DFT results

At the r2SCAN+D3(BJ) level, orthorhombic ordered Sn0.5Ge0.25Si0.25 (Pmm2) (+3% biaxial strain in the (001) plane) (remark: doubtful) shows a density of states within about 0.2 eV of the Fermi level of 0.044 states/eV per atom.